First-principles data

Formula & Space group & System & Method & Remark & Result \\
\hline
IrPdCuGa(110) slab & F-43m & 6.3 Å thin film & DFT (PBEsol) & - & vacuum work function 5.1 eV \\
Zr$_{2}$CoNi$_{3}$Ge$_{3}$ & Amm2 & - & PET-OMat-S (machine-learned potential) & - & volume per atom 14 A^3/atom \\
PdCu$_{4}$Zn$_{5}$ & - & (110)-oriented film, approximately 8 Å thick, with Cd on the outermost Zn sites & hybrid DFT (HSE06) & - & vacuum work function 4.3 eV \\
CaAgO$_{2}$ & C2/m & - & DFT (r2SCAN) & - & ρ$_{calc}$ 5.561 g/cm3; average nearest-neighbour interatomic distance 2.163 Å; lattice parameter a 6.832 Å; unit cell dimension b 9.229 Å; unit cell dimension c 3.409 Å; angle between the a and c axes of the conventional cell 91.35 deg \\
Sr$_{2}$Ga$_{2}$Ge & C2/m & neutral Kr at an interstitial site (Kr$_\text{i}$), 30-atom host supercell & r2SCAN+D3(BJ)-ATM+SOC & - & near-Fermi-level density of states (DOS, window half-width ≈ 0.4 eV) 0.353 states/eV per atom \\
B$_{3}$P$_{2}$Sb & P3m1 & neutral B vacancy defect (VB) (site 5 of 6), 48-atom cell, μ$_{i}$ = μ$_{i}$(pure element) & DFT (r2SCAN) & - & energy of formation 3.4 eV \\
LaYPt$_{2}$(010) slab & Amm2 & 5.7 Å thin film & DFT (r2SCAN) & - & calculated band gap 0.0 eV \\
Fe2GeSi & P4/mmm & - & mTASK & - & calculated band gap 0.0 eV \\
Nb4Mn4Ni4AlGa3 & P-43m & - & hybrid DFT (HSE06) & doubtful: it includes the strain energy of another functional's geometry & formation enthalpy 0.1 eV atom⁻¹ \\
La5Sn2O12 & C2/m & - & mBEEF & - & near-Fermi-level density of states (DOS, window half-width ≈ 0.4 eV) 0.859 states/eV per atom \\
V$_{4}$SiSb$_{2}$ & C2/c & - & DFT (r2SCAN) & - & near-Fermi-level density of states (DOS, window half-width ≈ 0.4 eV) 0.780 states/eV per atom \\
GaGeTe & C2/m & - & r2SCAN+D3(BJ) & - & volume per atom 28 A^3/atom \\